DFT results

r2SCAN molecular dynamics run on Si(100)-(2×1), with one Br on each dimer atom, one impact of a neutral 15 eV Ar atom, incident along the normal, aimed at a point 0.1 Å from the highest atom, which is Br, on a line that passes 0.10 Å from Br 2.1 Å above the top and 0.70 Å from Si at the top, slab at 0 K, depths below the host's highest atom, negative above it (remark: one trajectory, not a mean) finished: depth coordinate of the projectile at time 66 fs = -4.59 Å
PBE0-D3(BJ)//ωB97X-D3(BJ) run on gaseous RuCp(CO), name: carbonyl(cyclopentadienyl)ruthenium (remark: not checked against measurements) finished: vertical ionization potential = 6.67 eV, first adiabatic ionization energy = 6.50 eV, EA_vert = 0.93 eV, AEA = 1.20 eV, anion vertical detachment energy = 1.38 eV
HSE06 on r2SCAN geometries run on non-crystalline In–Ga–Zn oxide with [In]:[Ga]:[Zn] = 4:2:3, O atom (bonded to 2 Ga and 1 Zn; 3.67 Å from the defect) at interstitial H (charge +1; as a hydroxyl; nearest metals Zn at 2.4 Å, Zn at 2.5 Å, Ga at 2.6 Å, In at 2.7 Å and In at 2.8 Å) (remark: such values missed their lab check; a learned potential made the glass) finished: oxygen-17 quadrupolar coupling C_Q = 3.52 MHz
scalar-relativistic ωB97M-V run on an isolated pair of neutral Nb and Bi atoms, lowest electronic state found, relative to the separate atoms (remark: not checked against measurements) finished: interaction energy at a separation of 0.9 Å = 470.3 eV, interaction energy at a separation of 1 Å = 300.2 eV
rev-vdW-DF2 run on CHCHCC on the (10-15) surface of ruthenium finished: minimum bond length from adsorbed-species carbon to surface ruthenium = 2.01 Å, d_max(C-C) within the adsorbate = 1.42 Å, d(C–H) in the adsorbate = 1.10 Å
ωB97M-V//ωB97X-D3(BJ) run on gaseous SiF2Cl2, name: dichlorodifluorosilane finished: vertical ionization potential = 12.52 eV, first adiabatic ionization energy = 11.94 eV, AEA = 0.45 eV
PW6B95-D3(BJ)//ωB97X-D3(BJ) run on homogeneous gas reaction in which Ir(CH2CHCH2)(CO)2 oxidatively adds HCl to afford IrH(CH2CHCH2)Cl(CO)2 (remark: the same calculation in ωB97M-V missed its lab check on transition metals' reaction enthalpies; the path may end in a higher isomer of the product) finished: enthalpy of reaction at 298 K = -67.2 kJ/mol
HISS run on interstitial hydrogen near the interface between amorphous SiO2 and the underlying amorphous InGaZnO4, 4.0 Å from interface 2 in a-InGaZnO4, bonded to 1 O for q = +1 and to 1 Ga for q = -1, EF at the VBM of a-InGaZnO4, relative to H2 molecules (remark: one site in one model; not checked against measurements) finished: formation energy, charge state 0 = 2.70 eV, formation energy, charge state -1 = 4.78 eV
DFT-r2SCAN run on amorphous InGaZnO4 with a low mass density of 4.75 g cm⁻³, O atom (bonded to 1 In, 1 Ga and 1 Zn; 2.50 Å from the defect) at an O vacancy (charge 0; the missing O was bonded to 1 In and 2 Ga; nearest metals In at 1.6 Å, Ga at 1.6 Å, Ga at 2.5 Å, Ga at 3.3 Å and Ga at 3.6 Å) (remark: such values missed their lab check; a learned potential made the glass; includes a lasting rearrangement of the glass) finished: oxygen-17 quadrupolar coupling C_Q = 5.60 MHz, quadrupolar asymmetry parameter ηQ = 0.22
scalar-relativistic Hartree-Fock run on neutral He atom interacting with a neutral Pt atom in vacuum, zero of energy at infinitely separated atoms, lowest electronic state obtained (remark: not checked against measurements; lacks spin-orbit coupling, which matters here) finished: interaction energy at a separation of 2 Å = 0.510 eV, interaction energy at a separation of 2.2 Å = 0.328 eV, interaction energy at a separation of 2.4 Å = 0.214 eV, interaction energy at a separation of 2.6 Å = 0.139 eV
ωB97M-V/SMD//B3LYP-D4 run on TS2 of the aqueous Si(OH)3-OSiF3 + HF + H3O⁺ reaction (Si–O cleavage, cluster model of SiO2), 3 further explicit waters, etchant at 1 mol/L, its parts already together, associative path; at this point: Si-O breaks and H transfer finished: Wiberg bond index (WBI) for the Si-O bond to the departing group = 0.24, central Si atomic charge (IAO) = 1.97 e, q_IAO(leaving O) = -0.90 e
DFT-r2SCAN run on non-crystalline In–Ga–Zn oxide with [In]:[Ga]:[Zn] = 3:1:2, O atom (bonded to 1 In and 2 Ga; 2.85 Å from the defect) at an O vacancy holding two H (charge 0; as two H on metals; the missing O was bonded to 1 In, 1 Ga and 2 Zn; nearest metals Zn at 1.9 Å, Ga at 1.9 Å, Zn at 2.2 Å, In at 2.8 Å and Ga at 3.4 Å) (remark: not checked against measurements; a learned potential made the glass; with the core hole its sign may differ) finished: initial-state contribution to the O 1s binding energy shift from the average over O atoms in the defect-free film = 0.16 eV, initial-state chemical shift of the O 1s XPS binding energy from the same atom's defect-free value = -0.20 eV
PBE0-D3(BJ)//ωB97X-D3(BJ) run on gas-phase ion-pair formation e⁻ + Sn(tBu) → Sn⁻ + tBu⁺ + e⁻ (remark: not checked against measurements) finished: thermochemical threshold at 0 K = 7.18 eV
rev-vdW-DF2//r2SCAN+rVV10 run on AlMe3 adsorbed on bare tetragonal SrTiO3(001), TiO2-ended, coverage 0.83 per nm², reacted: split into AlCH3 (on O and Sr) and 2 × CH3 (on Ti), 2 Al-C bonds opened (remark: not checked against measurements; the real surface's reconstruction is left out; counts from the monomer, though the vapour can be largely dimers; other products may be lower) finished: reactive adsorption energy from the gas (negative if exothermic) = -2.85 eV
RPBE//rev-vdW-DF2 run on reaction Mo(N(CH3)2)4* → Mo(CH3NCH2)(N(CH3)2)3* + H* on Si-terminated hexagonal MoSi2(10-11) (remark: this method puts whole depositions too far uphill) finished: reaction energy with each species adsorbed separately = -0.34 eV
DFT-r2SCAN run on amorphous Ga-Zn oxide (Ga:Zn = 2:1), O atom (bonded to 2 Ga and 1 Zn; 3.98 Å from the defect) at interstitial H (charge +1; as a hydroxyl; nearest metals Zn at 2.3 Å, Ga at 2.4 Å, Zn at 2.6 Å, Zn at 2.8 Å and Ga at 3.1 Å) (remark: not checked against measurements; a learned potential made the glass; without the cell's charged background, about 0.2 eV higher per unit of positive charge; with the core hole its sign may differ) finished: initial-state contribution to the O 1s binding energy shift from the average over O atoms in the defect-free film = 0.09 eV, initial-state chemical shift of the O 1s XPS binding energy from the same atom's defect-free value = 0.08 eV
r2SCAN+rVV10 run on bare monoclinic HfO2(-111), C atom (in C3H9Si; bonded to 3 H and Si; one of 3 alike) of the adsorbed product of the step SiMe3Cl → SiMe3* + Cl*, coverage 0.76 per nm² (remark: the product may have lower forms) finished: smallest bonded C–H distance = 1.09 Å, longest C–H bond length = 1.10 Å, bond length d(C-Si) = 1.87 Å, vertical distance above the highest heavy atom of the adsorbate-free surface = 2.3 Å
DFT-r2SCAN run on Mn at the coherent Rh(111)/Ru(0001) interface, 1 solute per 0.75 nm², 1:1 surface unit cell match, twist angle 0°, Ru strain -0.6% and -0.6% (remark: this method missed its lab check; an idealized interface, with no sites tried inside the Ru; the host has moments that may be an artifact; the conductor would break within itself first) finished: change in Griffith work of interfacial separation per solute atom (Rice-Wang, negative if embrittling), solute on the rhodium fracture surface = -0.30 eV, change in work of separation per area for cleavage that leaves the solute on rhodium = -0.06 J/m^2
DFT-HSE06 run on near-interfacial oxygen vacancy in the SiO2/Si(110) system, interface 1, depth 3.5 Å into a-SiO2, 2 silicon neighbors (remark: one site in one model; one charge is only metastable; not converged with the cell's size; this method missed its lab check) finished: energy of the +2/+1 charge transition level above the valence-band maximum of silicon = -0.64 eV, Ec − E(+2/+1), Si = 1.76 eV, thermodynamic charge-state transition energy (+2/+1) measured from the valence band top of amorphous SiO2 = 2.90 eV, E_CBM(a-SiO2) − ε(+2/+1) = 4.57 eV, energy of the +2/0 charge transition level above the valence-band maximum of silicon = -1.20 eV, Ec − E(+2/0), Si = 2.33 eV
PBEsol on HSE06 geometries run on sapphire (Al2O3), Fe interstitial defect, +3 charge state, S = 1/2, near-Ci symmetry finished: N↑ − N↓ summed over all Al atoms = 0.01 electrons, N↑ − N↓ summed over all Fe atoms = 0.89 electrons, N↑ − N↓ summed over all O atoms = 0.10 electrons
rev-vdW-DF2 run on one Pt atom on free-standing pristine monolayer 1H-TaS2, where it lands finished: net atomic charge of Pt from Bader analysis = 0.11 e, site-projected moment of Pt (Hirshfeld scheme) = 0.00 Bohr magnetons, total magnetic moment = 0 Bohr magnetons, minimum Pt–S separation = 2.34 Å, minimum Pt–Ta separation = 2.77 Å
ωB97M-V//ωB97X-D3(BJ) run on gas-phase dissociative ionization e⁻ + SiCl2(NHtBu) → SiCl(NHtBu) + Cl⁺ + 2 e⁻ (remark: not checked against measurements) finished: thermochemical threshold at 0 K = 15.57 eV
DFT-r2SCAN run on amorphous In-Ga-Zn oxide (In:Ga:Zn = 10:1:1), Zn atom (bonded to 4 O at 1.89 to 2.24 Å), defect-free, quenched sample 2 (remark: such values missed their lab check; a learned potential made the glass) finished: ⁶⁷Zn NMR quadrupolar coupling parameter C_Q = 30.4 MHz, quadrupolar asymmetry parameter ηQ = 0.70
RPBE//rev-vdW-DF2 run on SiHOH on Si-terminated tetragonal WSi2(112) (remark: the same calculation in rev-vdW-DF2 missed its lab check) finished: formation energy taking H2O(g), SiH4(g) and H2(g) as reference states = -0.81 eV